α-cristobalite SiO$_2$(101) with a single-silanol density of 4.9 nm⁻², band of the bend of OH bonded to Si (mixed with the Si-O stretch of OH bonded to Si; one mode per cell) at the reacting site after the step O-HfCl3* + H2Se → O-HfCl2(SeH)* + HCl (earlier: HfCl4 binds at O-H and loses Cl as HCl), slab model with a cell area of 1.6 nm²; r²SCAN+rVV10 (remark: not checked against measurements; the product may have lower forms); infrared intensity per cell for polarization perpendicular to the surface: 3.5 km/mol
wurtzite AlN with 25% Fe on the cation sublattice, fully relaxed Al$_{36}$Fe$_{12}$N$_{48}$ supercell, one special quasi-random structure; r²SCAN+rVV10 (remark: the gap is narrow, which makes responses unsure; an electronic state is unsure); √(C$_{33}$^D/ρ): 9.81 km s⁻¹
monoclinic zirconium dioxide, Ir dopant on a Zr site, charge +3, spin 2, about C1 symmetry, nucleus: Zr with 7 O at 2.04 to 2.26 Å, 3.23 Å from the atom with the most spin; HSE (remark: not checked against measurements); ⁹¹Zr quadrupole coupling constant C$_Q$: 23.8 MHz; EFG asymmetry parameter η: 0.47
a-InGaZnO (In:Ga:Zn = 4:1:1), Zn atom (bonded to 5 O at 1.92 to 2.28 Å), quenched, defect-free, sample ID 6; HSE06 on r²SCAN geometries (remark: such values missed their lab check; a learned potential made the glass); nuclear quadrupole coupling constant C_Q of ⁶⁷Zn: -25.6 MHz
amorphous LaAlO3, reaction Al-O + H2 → Al-H + H-O of one molecule with one Al-O bond, at one 1.81 Å bond picked as typical, with the attacked Al bonded to 5 O, and the leaving O to 2 Al and 1 La at angles of 114° and 125° to the bond; r²SCAN+rVV10 (remark: not checked against measurements; a learned potential made the glass; other bonds change too; the search is unsure in glasses with a metal); reactant complex energy with respect to the isolated molecule and the empty glass: 0.90 eV
InAlP2 (P-4m2) with Mg on 12.5% of the In sites (1.4×10²¹ cm⁻³), ordered alloy, periodic array of neutral dopants, at the undoped r2SCAN lattice, no spin-orbit coupling; HSE06 on r²SCAN geometries (remark: not checked against measurements); E$_{VBM}$ − E$_F$ of the pure host at equal hole concentration with a homogeneous compensating background charge: 0.317 eV
zinc-blende gallium(III) arsenide, N–Si complex (N$_{As}$–Si$_{Ga}$), most stable geometry for each charge state; r²SCAN (remark: the pair may not be bound); minimum principal component of the elastic dipole tensor, charge state +1, Fermi level at the valence band maximum (positive for expansion): -15.2 eV; intermediate principal value of the elastic dipole tensor (positive = expansive) for charge state +1, Fermi level at the VBM: -13.4 eV; largest principal value of the elastic dipole tensor in charge state +1 with the Fermi level at the VBM (positive for lattice expansion): -13.4 eV
formation of CoH(CH$_3$O)Cl$_2$ from CoCl$_2$ and CH$_3$OH by gas-phase oxidative addition; PW6B95-D3(BJ) on a saddle from the learned potential OrbMol-v2 (remark: not checked against measurements; DFT didn't confirm this saddle); transition-state electronic energy relative to the separated reactants (quartet path): 220.3 kJ/mol
substitutional selenium impurity at the Σ5 (210)[001] symmetric tilt grain boundary in face-centered cubic copper, 0 K tensile test normal to the GB at fixed cross section, one Se solute per 0.14 nm² of GB, bicrystal model with 30 sites, 3.6 Å smallest width and 12 Å GB spacing, elongation relative to the clean bicrystal, tension positive; r²SCAN; normal stress σ$_n$ (ε = 0%): -8.1 GPa; normal stress σ$_n$ (ε = 3%): -3.0 GPa; normal stress σ$_n$ (ε = 6%): 2.1 GPa; normal stress σ$_n$ (ε = 9%): 6.1 GPa
reaction RhF$_6$* → RhF$_5$* + F* on Si-terminated MnP-type RhSi(011) (axes b < a < c) precovered with 12.6 Si per nm², periodic surface cell of 1.58 square nanometres; r²SCAN+rVV10//rev-vdW-DF2 (remark: the same calculation in rev-vdW-DF2 missed its lab check on clean surfaces' barriers; the surface itself rearranges; the layer rearranges into a higher form than its reference, and a lower one may exist; the search may have missed a lower arrangement of the layer; no saddle was found on the path; further bonds break past the saddle); E$_{max}$ of the proposed path vs. gas-phase reactant: -8.54 eV
titanium mononitride (Fm$\bar{3}$m, cubic), Re hopping between interstitial positions; r²SCAN; Bader charge on Re in the most stable configuration: 0.48 e; m_Re, lowest-energy state: 0 Bohr magnetons; relaxation volume in the lowest-energy state: 25.9 Å3; closest Re-N contact in the lowest-energy structure: 1.94 Å; closest Re-Ti contact in the lowest-energy structure: 2.14 Å
Ga vacancy near the interface of coherently strained Al$_{0.25}$Ga$_{0.75}$N on GaN(0001), 4.2 Å deep on the Al$_{0.25}$Ga$_{0.75}$N side of interface 1 with Ga-polar (0001) GaN, 4 N neighbours; TASK (remark: one site in one model; a metastable level in HSE06; a broken-symmetry spin state; the same calculation in HSE06 missed its lab check); trap energy E$_T$ − E$_V$ for the +1/0 transition, with respect to the GaN valence band: 0.02 eV
α-Si3N4 (P31c), interstitial Mn; r²SCAN with HSE06 band edges (remark: a lower state may be missing; less sure for a partly filled d or f shell; the host's gap may be too narrow); (0/3−) CTL above the VBM: 5.14 eV; (0/3−) CTL below the CBM: 0.99 eV
sixth transition state in the aqueous cleavage of the Si-N bond of SiF3-N(SiH3)2 (a cluster model of silicon nitride) by H2O2 (keeping its O-O bond), 3 further explicit waters, etchant at 1 mol/L, associative path; at this point: Si-N breaks and H transfer; ωB97M-V/SMD//B3LYP-D4; Wiberg bond order (WBO) of the silicon–nitrogen bond to the leaving group: 0.12; IAO charge on the central Si atom: 1.97 e; leaving N atom charge (IAO): -1.15 e
beta-gallium(III) oxide (C2/m, monoclinic), S–Zn complex (S$_{O}$–Zn$_{Ga}$), most stable geometry for each charge state; DD-r²SCAN (remark: its two charges lie on unlike sites or axes; not checked against measurements); (3+/+) CTL above the VBM: 2.33 eV; pressure coefficient of the (+3/+1) charge transition level with respect to the valence band edge: -20 meV/GPa; d[E$_C$ − ε(+3/+1)]/dP: 65 meV/GPa
surface reaction IrCl(CO)$_3$_ads → IrCl(CO)$_2$_ads + CO_ads on Ir(111) with a Cl precoverage of 6.8 × 10¹⁴ atoms/cm², periodic surface cell of 1.03 square nanometres; optB88-vdW//rev-vdW-DF2 (remark: the same calculation in rev-vdW-DF2 missed its lab check on clean surfaces' barriers; the layer rearranges into a higher form than its reference, and a lower one may exist); activation energy (E$_a$) relative to the adsorbed reactant state: 0.42 eV; transition-state energy referenced to the vapor-phase reactant: -1.30 eV; change in apparent activation energy relative to the clean surface, both measured from the gas phase: 1.91 eV
added sulfur atom in amorphous Ti$_{37}$Al$_{27}$C$_{36}$, in one cell, at the most stable site, with nearby atoms Ti 2.41, Ti 2.45, Ti 2.47, Ti 2.52, Ti 2.57, Ti 2.66, Al 2.69, Ti 2.86 Å away, without zero-point energy; r²SCAN (remark: not checked against measurements; a most stable site has a host atom moved to another place, and a lower one may have been missed; a learned potential made the glass); incorporation energy per atom at the most stable site (triplet S$_2$ gas reference): -1.81 eV
zinc-blende InP (F-43m), N on P's site next to O on P's site, charge +1, Cs symmetry, local vibrational mode: the 3rd highest of 6, shared by the defect's N and O; r²SCAN (remark: the structure may be metastable in r2SCAN); change in harmonic vibrational frequency on ¹⁵N labelling of the ¹⁴N atom of the defect: -4.6 cm⁻¹; harmonic wavenumber shift Δν on substituting ¹⁸O for ¹⁶O at the defect's oxygen site: -2.6 cm⁻¹
CuBr(110) facet, reaction Cu* + Br* → Cu vacancy + CuBr(g) at a top Cu atom (originally bonded to 3 Br), in-plane supercell area: 1.78 nm2; r²SCAN+rVV10 (remark: not checked against measurements; the whole slab distorted, so it may not be the real surface); ΔE$_{des}$ of the etch product: 2.92 eV
reaction TaCp(CO)2* → Ta(CO)2* + (Cp)* on N-terminated ε-TaN(10-11); harmonic transition-state theory on optB88-vdW//rev-vdW-DF2 (remark: the same calculation in rev-vdW-DF2 missed its lab check on barriers; a pose with a barely broken bond is lower; a much lower path may exist); lg(k$_{fwd}$/s⁻¹) at 200 °C: 2.6; lg(k$_{fwd}$/s⁻¹) at 300 °C: 4.5; lg(k$_{fwd}$/s⁻¹) at 400 °C: 5.8
aqueous-phase rupture of the Si–Ge linkage in Si(OH)$_3$-GeH$_3$, a cluster mimicking SiGe, by HF$_2$⁻ in the presence of NH$_4$⁺, explicit solvation by 3 extra waters, 1 molar etchant in preassociated form, associative channel; r²SCAN-D4/SMD//B3LYP-D4 (remark: this method missed its lab check; ωB97M-V's barriers for Ge and SiGe are far above those from measured etch rates); Gibbs energy of activation at 25 °C taken as the largest increase from the reactants or any preceding minimum: 40.0 kJ/mol; log10 of the per-bond transition state theory rate in s⁻¹ at 25 °C with 1 M preformed etchant complex: 5.8
low-density amorphous structure of InGaZnO$_4$ at 4.75 grams per cubic centimetre, In atom (neighbours O at 2.07, 2.12, 2.17, 2.20 and 2.22 Å; nearest metal Zn at 2.89 Å; 3.71 Å from the defect) at an O vacancy holding one H (charge 0; as H on metal; the missing O was bonded to 3 In; nearest metals In at 1.8 Å, In at 2.0 Å, In at 2.2 Å, Zn at 3.1 Å and Zn at 3.3 Å); HSE06 on r²SCAN geometries (remark: a learned potential made the glass; it may ionize in a larger cell; this form is never the stable one in HSE06); s-orbital spin population in the atom's PAW sphere: 0.001 electrons; p-projected spin density integrated over the atomic PAW sphere: 0.000 electrons; n$_d$↑ − n$_d$↓ in the atom's PAW sphere: 0.000 electrons
P-4m2 phase of GaAlAs$_2$ with silicon substituted for 1.56% of its arsenic atoms (3.4×10²⁰ dopants per cm³), chemically ordered alloy, periodic neutral impurities, r2SCAN lattice of the undoped host, spin-orbit coupling neglected; r²SCAN (remark: not checked against measurements); p/N$_A$: 1
Al substituting for Si near the SiO$_2$/Al$_{0.25}$Ga$_{0.75}$N interfaces on both polar faces, 1.3 Å inside the a-SiO$_2$ layer, measured from interface 2 with the N-face (000$\bar{1}$) of Al$_{0.25}$Ga$_{0.75}$N, site bonded to 1 N atoms and 3 O atoms; HISS (remark: one site in one model; involves a charge at which the stack's own anions bond to each other; the same calculation in HSE06 missed its lab check); effective U for charge state 0: -0.21 eV